{"compound": "PdSe2 monolayer/Pd (110) interface", "method": "r2SCAN+rVV10 with HSE06 band edges", "remark": "the sheet didn't stay whole; this method failed a lab check: a barrier's change between two contacts, against spectra", "n-type Schottky barrier height [eV]": 1.11, "p-type Schottky barrier height [eV]": 1.14}
{"compound": "tetragonal MoSi2 (001) on a cubic KZnF3 (100) substrate", "method": "r2SCAN+rVV10 with HSE06 band edges", "remark": "this method failed a lab check: a barrier's change between two metals on one substrate", "n-type Schottky barrier height [eV]": 2.43, "p-type Schottky barrier height [eV]": 3.95}
{"compound": "Pnma NiGe(011) on P63mc BeO(10-10)", "method": "r2SCAN+rVV10 with HSE06 band edges", "remark": "this method failed a lab check: a barrier's change between two metals on one substrate", "n-type Schottky barrier height [eV]": 5.20, "p-type Schottky barrier height [eV]": 4.40}
{"compound": "hexagonal Ti (0001) on a cubic SrS (100) substrate, lattice match 2", "method": "r2SCAN+rVV10 with HSE06 band edges", "remark": "this method failed a lab check: a barrier's change between two metals on one substrate", "n-type Schottky barrier height [eV]": 0.0587, "p-type Schottky barrier height [eV]": 3.36}
{"compound": "Ti2AlC–CdSe (000-1) interface", "method": "r2SCAN with HSE06 band edges", "remark": "this method failed a lab check: a barrier's change between two contacts on one III–V crystal; this method failed a lab check: a barrier's change between two nitrides or other such compounds on Si or Ge", "n-type Schottky barrier height [eV]": -0.237, "p-type Schottky barrier height [eV]": 1.65}
{"compound": "hexagonal Mg (0001) on an orthorhombic SrZrO3 (010) substrate, lattice match 4", "method": "r2SCAN+rVV10 with HSE06 band edges", "remark": "this method failed a lab check: a barrier's change between two metals on one substrate", "n-type Schottky barrier height [eV]": 0.830, "p-type Schottky barrier height [eV]": 4.47}
{"compound": "GaTe monolayer/Zn (0001) interface", "method": "r2SCAN+rVV10 with HSE06 band edges", "remark": "this method failed a lab check: a barrier's change between two contacts, against spectra", "n-type Schottky barrier height [eV]": 0.683, "p-type Schottky barrier height [eV]": 1.44}
{"compound": "tetragonal Ti4O5 (100) on a zircon-type HfSiO4 (100) substrate", "method": "r2SCAN+rVV10 with HSE06 band edges", "remark": "this method failed a lab check: a barrier's change between two metals on one substrate", "n-type Schottky barrier height [eV]": 1.97, "p-type Schottky barrier height [eV]": 5.32}
{"compound": "α-Ta (110) on an orthorhombic BaTiO3 (010) substrate", "method": "r2SCAN+rVV10 with HSE06 band edges", "remark": "this method failed a lab check: a barrier's change between two metals on one substrate", "n-type Schottky barrier height [eV]": 0.133, "p-type Schottky barrier height [eV]": 3.38}
{"compound": "TiSi2 (111) [Fddd] on a hexagonal Si3N4 (10-10) substrate, lattice match 2", "method": "r2SCAN+rVV10 with HSE06 band edges", "remark": "this method failed a lab check: a barrier's change between two metals on one substrate", "n-type Schottky barrier height [eV]": 3.32, "p-type Schottky barrier height [eV]": 2.47}
{"compound": "face-centered cubic Ag (111) on a cubic Cs2PbCl6 (111) substrate", "method": "r2SCAN+rVV10 with HSE06 band edges", "remark": "this method failed a lab check: a barrier's change between two metals on one substrate", "n-type Schottky barrier height [eV]": -0.0377, "p-type Schottky barrier height [eV]": 2.46}
{"compound": "cubic TiN (100) on an orthorhombic Ba3P4 (110) substrate", "method": "r2SCAN+rVV10 with HSE06 band edges", "remark": "this method failed a lab check: a barrier's change between two metals on one substrate", "n-type Schottky barrier height [eV]": 0.135, "p-type Schottky barrier height [eV]": 0.936}
{"compound": "cubic Laves phase HfMo2 (100) on a tetragonal HfO2 (100) substrate", "method": "r2SCAN+rVV10 with HSE06 band edges", "remark": "this method failed a lab check: a barrier's change between two metals on one substrate", "n-type Schottky barrier height [eV]": 2.08, "p-type Schottky barrier height [eV]": 4.23}
{"compound": "tetragonal Pd4S (100) on a cubic CaO (100) substrate", "method": "r2SCAN+rVV10 with HSE06 band edges", "remark": "this method failed a lab check: a barrier's change between two metals on one substrate", "n-type Schottky barrier height [eV]": 2.94, "p-type Schottky barrier height [eV]": 2.37}
{"compound": "hexagonal Re (0001) on a cubic Lu2Ti2O7 (110) substrate", "method": "r2SCAN+rVV10 with HSE06 band edges", "remark": "this method failed a lab check: a barrier's change between two metals on one substrate", "n-type Schottky barrier height [eV]": 0.654, "p-type Schottky barrier height [eV]": 3.62}
{"compound": "CsCl-type TmTl (111) on an orthorhombic InS (010) substrate", "method": "r2SCAN+rVV10 with HSE06 band edges", "remark": "this method failed a lab check: a barrier's change between two metals on one substrate; 4f levels left out", "n-type Schottky barrier height [eV]": 1.26, "p-type Schottky barrier height [eV]": 0.632}